## HfZrV4 (F-43m), 1 + 1 superlattice
SCAN results
remark: doubtful: it includes the strain energy of another functional's geometry
formation energy per atom: 0.05 eV atom⁻¹

## TiMoSe2S2 (P-6m2), 2:2 superlattice
r²SCAN+rVV10 results
near-Fermi-level density of states (DOS, window half-width ≈ 0.4 eV): 0.178 states/eV per atom

## Rh2SiGe (P21/c), 2 + 2 superlattice
r2SCAN meta-GGA results
cell volume per atom: 14.4 Å^3/atom

## ordered Ta0.5Nb0.5N (P-3m1)
DFT (PBEsol) results
cell volume per atom: 10.4 Å^3/atom

## Ca3Pb (Pm-3m)
r2SCAN meta-GGA results
cell volume per atom: 32.0 Å^3/atom

## ordered Mg0.25Zn0.25Cd0.5O (P4/mmm), 1:1 superlattice
SevenNet-0 (machine-learned potential) results
bulk modulus: 152 GPa

## CoNiB2 (Amm2)
SCAN results
remark: doubtful: it includes the strain energy of another functional's geometry
formation energy per atom: -0.26 eV atom⁻¹

## Cd4AsPCl2 (Pm), 1:1 superlattice
DFT (PBEsol) results
theoretical band gap: 0.00 eV

## CaAlIn (Imma), 1:1 superlattice
PET-OMat-S (machine-learned potential) results
G_H: 27.15 GPa
Young's modulus (Voigt–Reuss–Hill average): 66.68 GPa
Γ-point frequency of the computational cell's topmost phonon branch: 273.8 1/cm
Poisson's ratio (Voigt–Reuss–Hill average): 0.228
longitudinal sound velocity v_l (polycrystalline): 4.329 km s⁻¹
polycrystalline transverse sound velocity: 2.569 km s⁻¹

## MoSTe, 2D sheet
r²SCAN+rVV10 results
remark: doubtful
electron affinity χ: 4.93 eV

## NbWS4 (P-6m2)
r2SCAN meta-GGA results
remark: doubtful
near-Fermi-level density of states (DOS, window half-width ≈ 0.4 eV): 0.347 states/eV per atom

## PbSnSSe (P4/mmm)
rev-vdW-DF2 results
cell volume per atom: 28.2 Å^3/atom

## ordered Al0.5Ga0.5As0.5P0.5 (Pmm2), 4:4 superlattice
DFT (PBE) results
cell volume per atom: 22.2 Å^3/atom

## TaS2, sheet, two layers, turned 180°, S over Ta
optB88-vdW results
work function φ: 6.09 eV

## PtNi2Cu (P3m1)
EAM (force field) results
C44: 45.70 GPa
Γ-point frequency of the computational cell's topmost phonon branch: 296.2 1/cm
Poisson's ratio (Voigt–Reuss–Hill average): 0.347
longitudinal sound velocity v_l (polycrystalline): 4.163 km s⁻¹
polycrystalline transverse sound velocity: 2.016 km s⁻¹
Θ_D (elastic): 295.5 K

## HfWS2Se2 (P3m1), 1:1 superlattice
DFT-LDA results
near-Fermi-level density of states (DOS, window half-width ≈ 0.4 eV): 0.224 states/eV per atom

## NbS2, sheet, two layers, turned 180°, S over Nb
PBE+D3(BJ) results
near-Fermi-level density of states (DOS, window half-width ≈ 0.2 eV): 0.851 states/eV per atom
interlayer binding energy of the bilayer: 0.509 J/m2

## FeCoPdNi (Pmmm)
DFT (PBEsol) results
near-Fermi-level density of states (DOS, window half-width ≈ 0.4 eV): 0.812 states/eV per atom
spin polarization near E_F: -55.84 %
largest atomic spin magnetic moment: 2.849 Bohr magnetons

## ordered In0.5Al0.5ScO3 (R3)
DFT-LDA results
formation energy per atom: -3.27 eV atom⁻¹

## ZnGeAsP (I212121), 1 + 1 superlattice
DFT-LDA results
cell volume per atom: 20.9 Å^3/atom

## AgCu2Sn (Pmm2)
DFT (PBEsol) results
formation energy per atom: 0.03 eV atom⁻¹

## FeCoB2 (Amm2)
PET-OMat-S (machine-learned potential) results
G_H: 144.6 GPa
Young's modulus (Voigt–Reuss–Hill average): 370.3 GPa

## CuTaO3 (R-3c)
MACE-MPA-0 (machine-learned potential) results
C44: 81.09 GPa
Γ-point frequency of the computational cell's topmost phonon branch: 809.1 1/cm
Poisson's ratio (Voigt–Reuss–Hill average): 0.343
longitudinal sound velocity v_l (polycrystalline): 5.943 km s⁻¹
polycrystalline transverse sound velocity: 2.903 km s⁻¹
Θ_D (elastic): 431.6 K

## TiPdPtNiSi4 (Pm), 2:2 superlattice
MACE-MPA-0 (machine-learned potential) results
cell volume per atom: 14.5 Å^3/atom